r²SCAN+rVV10 predicts that the (010) face of CuScSrTe3 (P2_1/m) (8.4 Å film) has a VBM depth below vacuum of 4.95 eV.
HSE gives Fe substituting for Mo (next to 6 Al and 8 Mo) in Mo4Al3 (I4/mmm) (1 in 20) a N(E) within ~0.4 eV of EF of 0.398 states/eV per atom.
HSE gives CaGeO4Sr (Cmcm) a density ρ of 5.083 g/cc, an average nearest-neighbor distance of 2.031 Å, a unit-cell edge length a of 5.352 Å, a unit cell dimension b of 12.05 Å, a unit-cell edge length c of 5.354 Å and a mean separation ⟨d⟩ between calcium and its 9 closest neighbors of 2.593 Å.
HSE gives MoPdPt6 (P4/mmm) a volume of 15.0 Å3/atom.